{"formula": "amorphous InGaZnO4 of low density (4.75 g/cm³)", "case": "Zn atom (neighbours O at 1.81, 1.83 and 2.15 Å; nearest metal Ga at 3.22 Å; 4.5 Å from the defect) at an O vacancy (charge +1; the missing O was bonded to 3 In and 1 Ga; nearest metals In at 2.3 Å, Ga at 2.3 Å, In at 2.4 Å, In at 2.5 Å and In at 3.6 Å)", "xc": "HSE06 on r2SCAN geometries", "remark": "not checked against measurements; a learned potential made the glass; the isotropic part lacks core polarization; this form is never the stable one in HSE06", "isotropic ⁶⁷Zn hyperfine coupling constant [MHz]": -6.7, "principal value of A(⁶⁷Zn) with the smallest magnitude [MHz]": -6.2, "zinc-67 principal hyperfine parameter A of intermediate magnitude [MHz]": -6.8, "principal ⁶⁷Zn hyperfine coupling constant of largest magnitude [MHz]": -7.2}
{"formula": "a-GaZnO (Ga:Zn = 1:1)", "case": "metal with the most spin at an O vacancy (charge +1)", "xc": "LAK on r2SCAN geometries", "remark": "not checked against measurements; a learned potential made the glass; the isotropic part lacks core polarization; such forms are almost never the stable ones; some sites may ionize in a larger cell", "isotropic ⁶⁷Zn hyperfine coupling (mean over 9 sites where that is Zn) [MHz]": 355, "isotropic ⁶⁷Zn hyperfine coupling (lowest of 9 sites where that is Zn) [MHz]": 128, "isotropic ⁶⁷Zn hyperfine coupling (highest of 9 sites where that is Zn) [MHz]": 630, "scatter (1σ) of the isotropic ⁶⁷Zn hyperfine coupling (over 9 sites where that is Zn) [MHz]": 138}